DFT results

weberite-type Sm3TaO7 (No. 20) / r²SCAN+rVV10 / bulk modulus: 147 GPa